Simulation summary

rhombohedral Hf₂CN (R3̄m), neutral N antisite on the C site, simulation box of 28 atoms; TPSS; D(E) averaged from about 0.4 eV below to about 0.4 eV above EF: 0.232 states/eV per atom
HgBa2CuO4 (P4/mmm); DFT-LDA; D(E) averaged from about 0.4 eV below to about 0.4 eV above EF: 0.119 states/eV per atom
Y3Ni2PdAl3 (P-6); DFT-LDA; D(E) averaged from about 0.4 eV below to about 0.4 eV above EF: 0.677 states/eV per atom; formation energy referenced to the P6̄2m phases of YNiAl and YPdAl: -5.933 meV per atom
Mo3ReS5Te2Se (Pm); rev-vdW-DF2 (remark: doubtful); D(E) averaged from about 0.4 eV below to about 0.4 eV above EF: 0.321 states/eV per atom
rhombohedral RuCo₂Ni₂ (R3̄m); RPBE; D(E) averaged from about 0.4 eV below to about 0.4 eV above EF: 1.334 states/eV per atom; electron spin polarization in an energy window around EF: -37.77 %; largest single-site spin moment (m_max): 1.733 μ_B
Ti3Mo3Al2C4 (P3m1), Mn substituting for Mo (site 1 of 3), 11.1% Mn; DFT (PBE); D(E) averaged from about 0.4 eV below to about 0.4 eV above EF: 0.450 states/eV per atom; electron spin polarization in an energy window around EF: 0.06 %; total spin moment ms of the cell: 2.412 μ_B; largest single-site spin moment (m_max): 2.354 μ_B
tetragonal Ni₂CuAl₃ (P4mm), neutral Ni antisite on the Cu site, simulation box of 24 atoms; vdW-DF-cx; D(E) averaged from about 0.4 eV below to about 0.4 eV above EF: 0.366 states/eV per atom
orthorhombic WZrMo₂Se₈ (Pmm2); optB88-vdW; D(E) averaged from about 0.4 eV below to about 0.4 eV above EF: 0.349 states/eV per atom
Heusler FeCo2Ge (Fm-3m), Au substituting for Co, 1 in 16; SCAN; D(E) averaged from about 0.4 eV below to about 0.4 eV above EF: 0.334 states/eV per atom; electron spin polarization in an energy window around EF: -9.90 %; total spin moment ms of the cell: 48.93 μ_B; largest single-site spin moment (m_max): 3.140 μ_B
Nb2WMoSe8 (Pmm2); optB88-vdW; D(E) averaged from about 0.4 eV below to about 0.4 eV above EF: 0.476 states/eV per atom
monoclinic HfZrTa₂O₈ (Pm), neutral Ta vacancy (site 1 of 2), simulation box of 24 atoms; DFT (PBEsol); D(E) averaged from about 0.4 eV below to about 0.4 eV above EF: 0.321 states/eV per atom
In2Cu (Fm-3m); PBEsol+D3(BJ) (remark: doubtful); D(E) averaged from about 0.4 eV below to about 0.4 eV above EF: 0.318 states/eV per atom
rhombohedral LaCoO₃, Sn dopant on a Co site, 1 in every 8 substituted; r2SCAN meta-GGA; D(E) averaged from about 0.4 eV below to about 0.4 eV above EF: 0.173 states/eV per atom; electron spin polarization in an energy window around EF: -86.05 %; total spin moment ms of the cell: 11 μ_B; largest single-site spin moment (m_max): 2.767 μ_B
HfZrRu2 (Fm-3m); DFT (PBEsol); D(E) averaged from about 0.4 eV below to about 0.4 eV above EF: 0.329 states/eV per atom
tetragonal WGe₂ (I4/mmm), neutral Ge vacancy, simulation box of 27 atoms; r2SCAN+rVV10; D(E) averaged from about 0.4 eV below to about 0.4 eV above EF: 0.351 states/eV per atom
AgAl3 (Cmmm), neutral Ag-on-Al antisite (next to 4 Ag and 8 Al), 32-atom cell; DFT (PBE); D(E) averaged from about 0.4 eV below to about 0.4 eV above EF: 0.353 states/eV per atom
rhombohedral ScAlAs₂ (R3̄m); LAK; D(E) averaged from about 0.4 eV below to about 0.4 eV above EF: 0.118 states/eV per atom
tetragonal MnAu₂ (I4/mmm); DFT (PBE); D(E) averaged from about 0.4 eV below to about 0.4 eV above EF: 0.354 states/eV per atom; electron spin polarization in an energy window around EF: -5.42 %; largest single-site spin moment (m_max): 3.881 μ_B; vs measured: ordered moment = 3.04 μB (tetragonal, for Mn, 290 K)
B2 CoFe; WC (remark: doubtful); D(E) averaged from about 0.4 eV below to about 0.4 eV above EF: 0.835 states/eV per atom; electron spin polarization in an energy window around EF: -57.83 %
triclinic Ir₃Te₄Se₄ (P1̄), neutral Te antisite on the Ir site (site 1 of 3), simulation box of 33 atoms; DFT (PBEsol); D(E) averaged from about 0.4 eV below to about 0.4 eV above EF: 0.372 states/eV per atom
monoclinic Ti₂TaNbC₄ (P2/m), neutral Ti vacancy (site 2 of 2), simulation box of 32 atoms; AM05; D(E) averaged from about 0.4 eV below to about 0.4 eV above EF: 0.275 states/eV per atom
trigonal HfZrTiSe₆ (P3m1), Br dopant on a Se site (site 5 of 6), 16.7% Br substitution; r2SCAN meta-GGA; D(E) averaged from about 0.4 eV below to about 0.4 eV above EF: 0.305 states/eV per atom
hexagonal Ti₂InN (P6₃/mmc); DFT (PBEsol); D(E) averaged from about 0.4 eV below to about 0.4 eV above EF: 0.519 states/eV per atom
YRu3AlSi (P-6m2), Ti substituting for Y, 1 in 6; r2SCAN meta-GGA; D(E) averaged from about 0.4 eV below to about 0.4 eV above EF: 0.835 states/eV per atom